{"formula": "pyrolusite (MnO2)", "xc": "PBE", "remark": "not the ground state", "net spin moment [Bohr magnetons per atom]": 1.00}